First-principles data

Ti-segregated Rh(111)/TiN(001) coincidence interface (Γ = 1/1.00 atoms/nm², 16:11 interface supercell, twisted by 4.3°, TiN lattice strained 2.4% and -0.8%) was studied in RPBE (remark: not checked against measurements; an idealized interface, with no sites tried inside the TiN), where its segregation energy at the most stable site, relative to a substitutional site in bulk Rh (negative = favorable segregation) equals -0.14 eV.

interfacial Al in the Rh(111)/SiO₂(0001) coincidence interface (crystalline SiO₂, α-quartz structure, O-terminated) (substituting for Rh 1.4 Å from the interface plane, towards the SiO2, one solute atom per 0.81 nm², matched at 13:4 surface cells, rotated by 13.9°, SiO2 strained by -1.5% and -1.5%) was studied in r2SCAN (remark: not checked against measurements; an idealized interface, with no sites tried inside the SiO2; may depend strongly on the coverage), where its segregation energy relative to a substitutional site in bulk Rh (negative = favorable segregation) equals -2.52 eV.

Within r2SCAN, Ge at the Σ3 symmetric tilt boundary with (112) boundary plane and [11̄0] tilt axis in fcc Rh (minimum-energy interstitial configuration, one solute per 0.71 nm²) (remark: this method missed its lab check) is found to have a segregation energy relative to a substitutional site in bulk Rh (negative = favorable segregation) of 0.89 eV.